First-principles data

Crystal	System	Functional	Remark	Log10 of the uptake rate on Cu(111) over that on Ta2O5 (250 °C)	Log10 of the uptake rate on Cu(111) over that on Ta2O5 (350 °C)
clean Cu(111) compared with amorphous Ta<sub>2</sub>O<sub>5</sub> with an OH density of 4.7 nm⁻²	initial uptake of tetraisopropoxohafnium with no inhibitor, partial pressure of the precursor: 10 Pa	transition-state theory on optB88-vdW//r2SCAN+rVV10 (no better than guessing on published processes)	r2SCAN+rVV10 missed its lab check on sticking probabilities; first steps on ideal surfaces, not a film's selectivity; one patch of a glass that a learned potential made; the slab has a lower form; this approach missed its lab check on selectivity; uptake on Cu(111) may be too high; uptake on Ta2O5 may be too high	-0.1	-0.8